| compound | case | method | remark | Te character of the CBM [%] | CBM spin splitting (minority − majority) [eV] |
|---|---|---|---|---|---|
| Si3Ge (P-4m2) with Te on 0.521% of the Si sites (1.9×10²⁰ cm⁻³) | ordered alloy, periodic array of neutral dopants, site beside 2 Si and 2 Ge, at the undoped r2SCAN lattice, site symmetry mm2, no spin-orbit coupling | DFT-r2SCAN | not checked against measurements; another form is close in energy, and other methods may prefer it | 1.7 | 0.001 |